Calculated properties

- Sn2KCsO3 (R-3m): HSE06+D3 calculated Eg^dir 1.65 eV, calculated band gap including spin-orbit coupling 1.56 eV, mass density 4.75 g/cc, E_hull (compound itself excluded from the hull) 22 meV/atom
- TiSi2O6 (C2/c), manganese substitutional on silicon: r²SCAN, against HSE06's band edges donor ionization energy ΔED from the conduction band edge 2.78 eV, acceptor level position above Ev 3.48 eV, distance of the deepest charge transition level from the closer band edge 2.43 eV
- hcp hafnium: r²SCAN+rVV10 net magnetic moment μ 0.0 μB/atom
- CsAsSe3 (P21): r²SCAN V/N 35 Å³ per atom
- CsCl-type RhSc(2 1 1): r²SCAN+rVV10 γ_surf 2.2 J m-2
- mercury(II) bromide iodide (HgIBr) (Cmc21), (0 2 1) surface plane: r²SCAN+rVV10 γ_surf 0.2 J m-2
- Ti2Al3 (P4/m): r²SCAN particle elongation (Gibbs–Wulff construction) 1.11, flatness of the equilibrium crystal shape 1, weighted surface energy of the Wulff shape 1.819 J m-2, formation energy of a 5-nanometer particle -0.224 eV/atom, ECS sphericity 0.92
- Sc2Pa (R-3m): r²SCAN calculated E_gap 0.0 eV
- CoMgSm(0 1 0) (Cmcm): r²SCAN WF 3.6 eV
- Al3Cu2Ba(5 3 0) (Cmcm): r²SCAN+rVV10 (remark: perhaps lowered by a distortion) γ_surf 1.1 J m-2
- TiHfC2(10-14) (R-3m): RPA, on RPBE's structures RPA adsorption energy of CO -0.89 eV
- N2S3O5 (P21/c): TASK calculated direct–fundamental bandgap difference (TASK) 0.00 eV